DFT results

Formula  Case  Functional  Remark  Result
corundum (Al2O3)  point defect In_Al, minimum-energy configuration at every charge state  DD-r²SCAN  not checked against measurements  charge-state +1 relaxation volume, Fermi level pinned to the valence band edge 11.3 Å^3; ΔV_rel (q = +1, E_F = E_C) 19.3 Å^3
monoclinic HfO2  Ta_Hf-H_i pair, minimum-energy configuration at every charge state  HSE06  the pair may not be bound; not checked against measurements  charge-state +2 relaxation volume, Fermi level pinned to the valence band edge -2.5 Å^3; ΔV_rel (q = +2, E_F = E_C) -2.4 Å^3; sensitivity of the defect formation energy to biaxial tensile strain in the (001) plane, charge state +2, electron chemical potential at the VBM 64 meV/%; strain sensitivity of the charged-state formation energy at the VBM, q = +2, uniaxial tensile stress along [100], signed per unit tensile strain 77 meV/%